Calculated properties

PET-OMAD-S (machine-learned potential) predicts that substitutional Hf on the Zr site (site 2 of 2) in Zr₄AuC₂As (P6̄m2) (substitution level 1/16) has a substitution energy of -0.01 eV.
GGA-PBEsol predicts that substitutional Ir on the vanadium site in A15 V₃Sn (substitution level 1/24) has a substitution energy of -1.14 eV.
GGA-PBEsol gives substitutional Sr on the Mo site in majindeite (Mg₂Mo₃O₈) (substitution level 1/6) (remark: doubtful: the reference from which the result counts may be unsound) a substitution energy of 1.21 eV.
PET-MAD-S 1.6 (machine-learned potential) predicts that substitutional Si on the Sb site in La₂YSb₂ (P4/mbm) (substitution level 1/16) has a substitution energy of 1.19 eV.
GGA-PBEsol gives substitutional Ge on the In site in RhCu₂In (P4/mmm) (substitution level 1/8) a substitution energy of -0.25 eV.
LDA gives substitutional Be on the Co site in PdCoO₂ delafossite (substitution level 1/7) (remark: doubtful: it includes the strain energy of another functional's geometry) a substitution energy of -2.51 eV.
LAK predicts that substitutional Bi on the Si site (6-fold site) in ScIr₆Si₄ (P6̄m2) (substitution level 1/12) (remark: doubtful: it includes the strain energy of another functional's geometry) has a substitution energy of 4.48 eV.
optB88-vdW gives substitutional Zr on the Sr site in Ba₄SrCa₃ (P4/mmm) (substitution level 1/4) a substitution energy of 1.99 eV.
GGA-PBEsol gives substitutional In on the Hg site in RbHgSbSe₃ (P2₁/c) (substitution level 1/4) (remark: doubtful: the k-mesh, or the interpolation on it, may be too coarse) a substitution energy of -0.12 eV.
r2SCAN+rVV10 predicts that substitutional Fe on the vanadium site (4-fold site) in V₃C₂ (Cmcm) (substitution level 1/18) has a substitution energy of 2.01 eV.
MS-PBEl predicts that substitutional Ag on the Au site in LaAuBi (P6₃/mmc) (substitution level 1/12) (remark: doubtful: it includes the strain energy of another functional's geometry) has a substitution energy of 0.52 eV.
LDA gives Pd substituting for Cu in MgHfCu4 (F-43m) (1 in 16) (remark: doubtful: it includes the strain energy of another functional's geometry) a substitution energy of -0.75 eV.
r²SCAN predicts that substitutional S on the Cl site in LiAgCl₂ (I4̄2d) (substitution level 1/16) has a substitution energy of 2.29 eV.
LDA gives Bi substituting for Ge (site 2 of 4) in SnSi2Ge3 (P-4m2) (1 in 12) a substitution energy of 1.32 eV.
r²SCAN gives Fe substituting for Co (6-fold site) in Co2Al5 (P63/mmc) (1 in 8) a substitution energy of 1.19 eV.
r2SCAN+rVV10 gives substitutional S on the F site (2-fold site) in YCoF₅ (C2/c) (substitution level 1/20) (remark: doubtful: it includes the strain energy of another functional's geometry) a substitution energy of 4.73 eV.
SevenNet-0 (machine-learned potential) gives substitutional P on the N site (site 3 of 5) in Hf₃Nb₄C₂N₅ (P1) (substitution level 1/10) a substitution energy of 2.64 eV.
r2SCAN+SOC predicts that substitutional Sn on the Zn site in Mg₃Y₃AgCuZn (P3) (substitution level 1/6) (remark: doubtful: it includes the strain energy of another functional's geometry) has a substitution energy of -1.21 eV.
LDA predicts that Bi substituting for Ti (11-fold site) in Ti (P6/mmm) (1 in 36) (remark: doubtful: it includes the strain energy of another functional's geometry) has a substitution energy of 0.25 eV.
r²SCAN predicts that Lu substituting for Sc (4-fold site) in Sc5AgSe8 (I-4m2) (1 in 10) has a substitution energy of -0.25 eV.
HSE06 gives substitutional Sb on the Te site in Pb₄SSe₂Te (P2/m) (substitution level 1/4) (remark: doubtful: it includes the strain energy of another functional's geometry) a substitution energy of 1.61 eV.
SOGGA predicts that substitutional Cl on the At site (site 1 of 2) in LaFAt₂ (R3m) (substitution level 1/14) (remark: doubtful: it includes the strain energy of another functional's geometry) has a substitution energy of -1.25 eV.
r2SCAN+rVV10 predicts that substitutional P on the S site (site 5 of 6) in Cd₃HgZn₂S₆ (P3m1) (substitution level 1/18) has a substitution energy of 2.26 eV.
OFR2 predicts that substitutional I on the Te site in Y₂TeS (R3m) (substitution level 1/13) (remark: doubtful: it includes the strain energy of another functional's geometry) has a substitution energy of 1.09 eV.
rVV10 gives substitutional As on the S site (site 2 of 3) in NbW₂S₃Te₃ (Cm) (substitution level 1/9) a substitution energy of 1.72 eV.
HSE06 predicts that substitutional Bi on the Zr site in Mg₂HfZrN₄ (P2/m) (substitution level 1/4) has a substitution energy of 8.21 eV.
r²SCAN predicts that substitutional As on the S site (site 6 of 7) in MgCd₂Zn₄S₇ (Cm) (substitution level 1/14) has a substitution energy of 2.83 eV.
r²SCAN gives substitutional Be on the Cu site (5-fold site) in alpha-Cu₃V₂O₈ (P1̄) (substitution level 1/6) (remark: doubtful) a substitution energy of -3.34 eV.
GGA-PBEsol predicts that substitutional Nb on the Sb site (site 3 of 3) in δ-Sb₂Te (substitution level 1/24) (remark: doubtful: it includes the strain energy of another functional's geometry) has a substitution energy of 2.27 eV.
OFR2 predicts that substitutional Ag on the Ir site (12-fold site) in Y₂HfIr₃ (P4/mmm) (substitution level 1/27) (remark: doubtful: it includes the strain energy of another functional's geometry) has a substitution energy of 1.11 eV.
LDA gives Zn substituting for Si (site 1 of 3) in open-framework Si (Si24) (Cmcm) (1 in 60) (remark: doubtful: it includes the strain energy of another functional's geometry) a substitution energy of 2.01 eV.
PET-OMat-S (machine-learned potential) predicts that Hf substituting for Mg in zinc-blende MgSe (F-43m) (1 in 27) has a substitution energy of 2.31 eV.